First-principles data

| Compound | Symmetry | System | Functional | Remark | Result |
|---|---|---|---|---|---|
| Y5Ge3 | P63/mcm | hafnium substituting for yttrium (8-fold site), 1 in 20 | DFT-r2SCAN | - | a-axis lattice constant 8.471 Å; unit cell dimension c 6.383 Å; average distance from the dopant site to its 8 nearest neighbors 3.013 Å; change in average atomic volume -1.523 % |
| La5As4Sb | Immm | germanium substituting for arsenic (site 1 of 2), 1 in 12 | DFT-PBEsol | doubtful: it relaxed to a cell whose proportions differ from the given one's by over 8% | density of states N(E) averaged over approximately EF ± 0.4 eV 0.361 states/eV per atom |
| AgBrCl | Cm | - | r2SCAN+D3(BJ) | - | mean interlayer distance 5.743 Å |
| Ga8P5Sb3 | R3 | neutral phosphorus-on-antimony antisite defect, 32-atom cell, from the pure elements | SOGGA | doubtful: it includes the strain energy of another functional's geometry | formation enthalpy -0.39 eV |
| Pt6Ni5Al | C2/m | - | DFT-PBEsol | - | density of states N(E) averaged over approximately EF ± 0.4 eV 1.319 states/eV per atom; spin polarization ratio near the Fermi energy -31.38 %; polycrystalline shear modulus in the Voigt-Reuss-Hill approximation 97.07 GPa; Young's modulus (Voigt–Reuss–Hill average) 257.0 GPa; largest on-site spin moment 0.623 μB; polycrystalline Poisson's ratio ν (Hill average) 0.324 |
| IrZnGa4 | I4/mcm | neutral gallium-on-iridium antisite defect, 24-atom cell | DFT-PBEsol | - | density of states N(E) averaged over approximately EF ± 0.4 eV 0.348 states/eV per atom |
| LaScNi2Sn2 (10-10) surface | P-3m1 | 11.5 Å film | DFT-r2SCAN | - | mean nearest-neighbor separation 2.693 Å; film thickness measured between the outermost atomic centers 10.50 Å; shortest nearest-neighbor distance 2.471 Å |
| In8Se7S | P3m1 | neutral Se vacancy (site 7 of 7), 48-atom cell, from the pure elements | GAM | doubtful: it includes the strain energy of another functional's geometry | formation enthalpy 1.54 eV |
| NaO4I | C2/c | (001) surface, 8.8 Å film | DFT-PBEsol | - | ionisation energy 8.24 eV |
| ScHfAg (001) surface | Pnma | 12.0 Å film | rMS-RPBEl | - | density of states N(E) averaged over approximately EF ± 0.2 eV 1.581 states/eV per atom |
| CaMg8Pd4 | C2/m | silver substituting for palladium, 1 in 8 | DFT-r2SCAN | - | a-axis lattice constant 10.95 Å; b-axis length 9.444 Å; unit cell dimension c 5.656 Å; average distance from the dopant site to its 10 nearest neighbors 2.861 Å; change in average atomic volume 1.155 % |
| CaHgSn | P63mc | (10-10) surface, 8.3 Å film | DFT-HSE06 | doubtful: it includes the strain energy of another functional's geometry | surface energy 0.94 J m-2 |